DFT-HSE06 predicts that Sr-substituted wurtzite Zn0.67Mg0.33O (4.17% cation-site substitution) (stress-free, Zn30Mg16Sr2O48 SQS supercell, one configuration) (remark: the same calculation in r2SCAN+rVV10 missed its lab check) has an ion-clamped dielectric constant perpendicular to c of 3.33 and an electronic contribution-only relative permittivity ε∞,33, 3 ∥ c of 3.38.
r²SCAN+rVV10 predicts that wurtzite-type AlN with zinc substituted on 8.33% and germanium on 8.33% of the cation sites (stress-free, Al40Zn4Ge4N48 SQS supercell, one configuration) (remark: this method missed its lab check) has an ion-clamped dielectric constant perpendicular to c of 4.43 and an electronic contribution-only relative permittivity ε∞,33, 3 ∥ c of 4.65.
DFT-PBEsol gives wurtzite-type GaN with calcium substituted on 8.33% and hafnium on 8.33% of the cation sites ((0001)-oriented film at +2% biaxial strain, single Ga40Ca4Hf4N48 special quasirandom structure) (remark: the same calculation in r2SCAN+rVV10 missed its lab check) an ion-clamped dielectric constant perpendicular to c of 6.31 and an electronic contribution-only relative permittivity ε∞,33, 3 ∥ c of 6.45.
DFT-r2SCAN predicts that wurtzite AlN with Mg on 25% of the cation sites and Si on 25% of the cation sites (stress-free, one quasi-random Al24Mg12Si12N48 cell) (remark: the same calculation in r2SCAN+rVV10 missed its lab check) has an ion-clamped dielectric constant perpendicular to c of 4.24 and an electronic contribution-only relative permittivity ε∞,33, 3 ∥ c of 4.40.
DFT-PBEsol gives wz-ZnO with Si and compensating vacancies on 4.17% and 4.17% of the cation lattice sites, respectively (stress-free, Zn44Si2O48 SQS supercell, one configuration) (remark: the same calculation in r2SCAN+rVV10 missed its lab check) an ion-clamped dielectric constant perpendicular to c of 4.85 and an electronic contribution-only relative permittivity ε∞,33, 3 ∥ c of 4.93.
DFT-PBEsol gives Gd-substituted wurtzite AlN (16.7% cation-site substitution) ((0001)-oriented film at -3% biaxial strain, single Al40Gd8N48 special quasirandom structure) (remark: the same calculation in r2SCAN+rVV10 missed its lab check) an ion-clamped dielectric constant perpendicular to c of 5.29 and an electronic contribution-only relative permittivity ε∞,33, 3 ∥ c of 5.48.
DFT (LDA) predicts that wurtzite AlN with Gd on 33.3% of the cation sites ((0001) film at 0% biaxial strain, one quasi-random Al32Gd16N48 cell) (remark: the same calculation in r2SCAN+rVV10 missed its lab check) has an ion-clamped dielectric constant perpendicular to c of 5.91 and an electronic contribution-only relative permittivity ε∞,33, 3 ∥ c of 5.95.
DFT (LDA) gives wurtzite ZnO with Mg on 33.3% of the cation sites ((0001) film at -3% biaxial strain, one quasi-random Zn32Mg16O48 cell) (remark: the same calculation in r2SCAN+rVV10 missed its lab check) an ion-clamped dielectric constant perpendicular to c of 3.98 and an electronic contribution-only relative permittivity ε∞,33, 3 ∥ c of 4.14.
DFT (LDA) gives wurtzite Al0.75Sc0.25N with Hf on 6.25% of the cation sites and compensating vacancies on 2.08% of the cation sites (stress-free, one quasi-random Al32Sc12Hf3N48 cell) (remark: the same calculation in r2SCAN+rVV10 missed its lab check) an ion-clamped dielectric constant perpendicular to c of 5.38 and an electronic contribution-only relative permittivity ε∞,33, 3 ∥ c of 5.76.
r²SCAN+rVV10 gives Sc-substituted wurtzite AlN (33.3% cation-site substitution) ((0001)-oriented film at -3% biaxial strain, single Al32Sc16N48 special quasirandom structure) (remark: this method missed its lab check) an ion-clamped dielectric constant perpendicular to c of 4.95 and an electronic contribution-only relative permittivity ε∞,33, 3 ∥ c of 5.15.
DFT (LDA) predicts that Ca-substituted wurtzite Zn0.67Mg0.33O (8.33% cation-site substitution) (stress-free, Zn28Mg16Ca4O48 SQS supercell, one configuration) (remark: the same calculation in r2SCAN+rVV10 missed its lab check) has an ion-clamped dielectric constant perpendicular to c of 3.90 and an electronic contribution-only relative permittivity ε∞,33, 3 ∥ c of 3.97.
DFT-r2SCAN gives wurtzite AlN with Hf on 2.08% of the cation sites and C on 2.08% of the anion sites (stress-free, one quasi-random Al47HfCN47 cell) (remark: the same calculation in r2SCAN+rVV10 missed its lab check) an ion-clamped dielectric constant perpendicular to c of 4.29 and an electronic contribution-only relative permittivity ε∞,33, 3 ∥ c of 4.52.